DFT results

Task: estimate the r²SCAN result for Au2ZnGeTe4 (No. 82).
Answer: mean atomic volume 29.9 Å³ per atom